DFT results

| compound | system | functional | remark | result |
|---|---|---|---|---|
| adsorbed platinum cluster of 5 atoms on clean GaN(10-10) | lowest-energy 2D structure, lying flat | r2SCAN+rVV10 | - | shortest intracluster Pt–Pt distance 2.52 Å; d_min to surface N 1.97 Å; sum of the Bader charges of the cluster atoms -0.64 e; cluster net spin magnetic moment from Hirshfeld analysis 0.2 μB; energy to detach the cluster from the support with its shape held frozen (positive if bound) 12.17 eV |
| polar Pca2₁ HfO2 containing Sr on 3.12% of cation sites together with compensating O-site vacancies on 1.56% of O sites | biaxially strained (-2%) (111) film, single Hf31SrO63 SQS, coherent polarization reversal through the tetragonal structure | DFT-r2SCAN | the same calculation in r2SCAN+rVV10 missed its lab check; the tetragonal structure is distorted; real films switch at far lower fields | intrinsic coercive field from the maximum slope of the switching path, forward 20.8 MV/cm; intrinsic switching field from the maximum slope of the energy path, backward 9.3 MV/cm |
| CO2 adsorbed on an α-cristobalite SiO2(101) slab carrying 4.9 Si-CH3 per nm² | associative (non-dissociative) adsorption at 0.61 nm⁻² | rev-vdW-DF2//r2SCAN+rVV10 | not checked against measurements; at best metastable, as a reacted form is lower in r2SCAN+rVV10 | adsorption energy E_ads (negative = exothermic) -0.19 eV |
| amorphous indium gallium zinc oxide with an atomic ratio of In:Ga:Zn = 3:1:1 | Ga atom (bonded to 4 O; 3.69 Å from the defect) at interstitial H (charge -1; as H on metal; nearest metals Zn at 1.7 Å, In at 1.9 Å, In at 3.0 Å, In at 3.3 Å and Ga at 3.4 Å) | DFT-r2SCAN | such values missed their lab check; a learned potential made the glass; usually not the lowest form at this charge | ⁷¹Ga C_Q 29.2 MHz; EFG asymmetry parameter η 0.47 |